Task: estimate the r²SCAN result for a Ga atom (bonded to 5 O; 3.90 Å from the defect) at an O vacancy (charge 0; the missing O was bonded to 2 Ga and 1 Zn; nearest metals Ga at 1.4 Å, Ga at 1.5 Å, Zn at 2.8 Å, In at 2.9 Å and In at 3.4 Å) in amorphous InGaZnO4 (remark: such values missed their lab check; a learned potential made the glass; includes a lasting rearrangement of the glass).
Answer: C_Q(⁷¹Ga) -15.9 MHz and electric-field-gradient (EFG) asymmetry η 0.40